First-principles data

According to DFT-r2SCAN, monoclinic Ba2BiSbO6 (ε_[100] = +1%, uniaxial) (remark: without LO-TO splitting) has a top optical phonon of 681 cm-1.